Computed values

| formula | symmetry | case | theory | remark | result |
|---|---|---|---|---|---|
| NASICON-type Na4Zr2Si3O12 | - | - | DFT-r2SCAN | - | mean phonon frequency (Na) 151 cm-1; mean phonon frequency (Zr) 237 cm-1; mean phonon frequency (Si) 596 cm-1; mean phonon frequency (O) 461 cm-1 |
| Cs4Cu3F10 | C2 | at 300 K | DFT-r2SCAN | - | lattice thermal conductivity (a) 0.74 W/(m K); lattice thermal conductivity (b) 0.77 W/(m K); lattice thermal conductivity (c) 0.65 W/(m K) |
| Ag2CdSiTeSe3 | Cm | - | r2SCAN+rVV10 and r2SCAN | - | mean longitudinal polar phonon 21 meV |
| orthorhombic HgZn3O4 | Pmn2_1, #31 | - | r2SCAN+SOC | The undoped crystal's own electrons and holes change the coefficient by 10 μV/K or more up to 10¹⁹ per cm³ at 300 K, up to 10²⁰ at 600 K and up to 10²⁰ at 900 K, and the second set's often at heavier doping and lower temperature too. Those values, of which some even have their sign reversed, hang on the gap, and on giving electrons and holes the same relaxation time. r2SCAN usually makes a gap too narrow. HSE06 gives these bands a gap of 1.22 eV | undoped carriers of each sign (300 K) 6.9e+17 per cm³; undoped carriers of each sign (600 K) 5.8e+18 per cm³; undoped carriers of each sign (900 K) 1.8e+19 per cm³ |
| CsCl-type cobalt aluminide | - | - | DFT-r2SCAN | - | vibrational free energy (50 K) 53 meV/atom; vibrational free energy (100 K) 52 meV/atom; vibrational free energy (200 K) 43 meV/atom; vibrational free energy (298 K) 27 meV/atom; vibrational free energy (600 K) -65 meV/atom; vibrational free energy (1000 K) -243 meV/atom |
| Ba2TaO3N | Cmcm | holes | r2SCAN+SOC | - | highest power factor over relaxation time (300 K) 9.1 ×10¹⁰ W/(m K² s); highest power factor over relaxation time (600 K) 17 ×10¹⁰ W/(m K² s); highest power factor over relaxation time (900 K) 23 ×10¹⁰ W/(m K² s) |
| tetragonal Cu2FeInSe4 | I-42m, #121 | at 300 K | DFT-r2SCAN | - | lattice thermal conductivity 7.2 W/(m K); isotopically pure lattice thermal conductivity 7.2 W/(m K); lattice thermal conductivity in 100 nm grains 2.8 W/(m K); lattice thermal diffusivity 4.1 mm²/s; isochoric heat capacity 1.73 MJ/(m³ K); heat capacity weighted anharmonic linewidth percent of frequency 2.2 |
| BaCuCoF6 | C2 | - | r2SCAN+U | has imaginary modes | most imaginary phonon frequency -38 cm-1; highest phonon frequency 511 cm-1; highest longitudinal phonon frequency at gamma 511 cm-1 |
| monoclinic AgCdAlTe3 | Cm, #8 | mobile electrons | HSE06+SOC | - | highest power factor over relaxation time (300 K) 8.9 ×10¹⁰ W/(m K² s); highest power factor over relaxation time (600 K) 24 ×10¹⁰ W/(m K² s); highest power factor over relaxation time (900 K) 39 ×10¹⁰ W/(m K² s) |
| tetragonal CsMgSb | P4/nmm, #129 | at 300 K | r2SCAN+rVV10 | - | median speed (heat carriers along the worst direction) 0.83 km/s; median lifetime (heat carriers along the worst direction) 15 ps |
| trigonal CaAlSiH | P3m1, #156 | mobile electrons | HSE06+SOC | - | Seebeck coefficient at 600 K (doping 1e+18 per cm³) -614 μV/K; Seebeck coefficient at 600 K (doping 1e+19 per cm³) -416 μV/K; Seebeck coefficient at 600 K (doping 1e+20 per cm³) -221 μV/K; Seebeck coefficient at 600 K (doping 1e+21 per cm³) -64 μV/K |
| In6IrO12 | R-3 | - | DFT-r2SCAN | without LO-TO splitting | highest zone-center phonon 730 cm-1 |
| hexagonal La2Au6Si3 | P-62m, #189 | - | PBEsol+SOC | - | resistivity at 300 K (a) 90 μΩ cm; resistivity at 300 K (c) 38 μΩ cm |
| orthorhombic Sr2GaAlS5 | Cmc2_1, #36 | - | DFT-r2SCAN | signs depend on the cell's orientation | piezoelectric stress coefficient (e15) -0.14 C/m²; piezoelectric stress coefficient (e24) 0.25 C/m²; piezoelectric stress coefficient (e31) 0.01 C/m²; piezoelectric stress coefficient (e32) 0.40 C/m²; piezoelectric stress coefficient (e33) 0.43 C/m² |
| monoclinic Ag5Al2F12 | C2/m, #12 | - | DFT-r2SCAN | - | mean on site force constant (Ag) 86 N/m; mean on site force constant (Al) 373 N/m; mean on site force constant (F) 119 N/m |
| orthorhombic Ca2Pt3Al9 | Cmcm, #63 | - | DFT-r2SCAN | - | vibrational free energy (50 K) 43 meV/atom; vibrational free energy (100 K) 41 meV/atom; vibrational free energy (200 K) 28 meV/atom; vibrational free energy (298 K) 5 meV/atom; vibrational free energy (600 K) -105 meV/atom; vibrational free energy (1000 K) -310 meV/atom |